Task: estimate the r2SCAN+rVV10 result for Zn3O(SO4)2 (space group P21/m, monoclinic).
Answer: theoretical bandgap energy 4.2 eV

Task: estimate the HSE06 result for BaLaGa3O7 (space group Cmm2).
Answer: theoretical bandgap energy 5.1 eV